Computed values

CoSiV (space group Pnma)
functional: r2SCAN
largest atom-resolved magnetic moment: 1.05 μB
volume magnetization μ_0M: 0.00 T
ferromagnetic stabilization energy relative to the lowest competing magnetic order: -29 meV per magnetic atom

MoN4Sc3 (space group I-43m), wavelength: 355, thickness: 2000, diameter: 80, bias: 5, gap: HSE06, bands: semilocal
functional: HSE06, with r2SCAN's spin-orbit correction
theoretical band gap energy E_g of the photodiode material: 1.61 eV

Ag2BiCuSe4 (space group I-4)
functional: r2SCAN
bandwidth of hyperbolic dispersion: 0.00 eV
C*: 17
L*: 53
red–green coordinate a*: 3
colour coordinate b*: -16
minimum ħω_p over polarizations: 1.97 eV

Ge2Ru2Sr (space group I4/mmm)
functional: r2SCAN, intrinsic part, bands filled at 300 K
r2SCAN spin Hall conductivity with spin polarization parallel to the spin current: 39 ħ/e S/cm
spin Hall conductivity σ_SH from the r2SCAN meta-GGA: 100 ħ/e S/cm

Pb2Bi2Se5 (space group P-3m1)
functional: HSE06+D3
formation energy per atom: -0.50 eV per atom

Pb3CdSe4 (space group R-3m)
functional: r2SCAN's bands fitted to HSE06's (with spin-orbit coupling)
band-gap energy of the bands employed, from HSE06 with spin-orbit coupling (SOC): 0.43 eV

GeSc2Se4 (space group C2/m)
functional: r2SCAN+rVV10
formation energy per atom: -1.41 eV per atom

Cs2Te3 (space group Cmc21)
functional: HSE06
aa component of the lattice thermal conductivity tensor at 300 K (phonon Boltzmann equation, DFT-HSE06): 0.29 W/(m K)
phononic thermal conductivity κ_ph parallel to the crystallographic b axis at 300 K from the BTE at the HSE06 level: 0.25 W/(m K)
lattice part of the thermal conductivity parallel to c at 300 K (Boltzmann transport theory, HSE06 hybrid DFT): 0.24 W/(m K)
phonon mean free path at 50% cumulative lattice thermal conductivity at 300 K (BTE, HSE06): 7.3 nm
mean phonon thermal conductivity κ_ph at 300 K for isotopically pure material (Boltzmann transport, HSE06): 0.26 W/(m K)
four-phonon scattering fraction for heat-carrying phonons at 300 K (BTE, HSE06): 16.4 %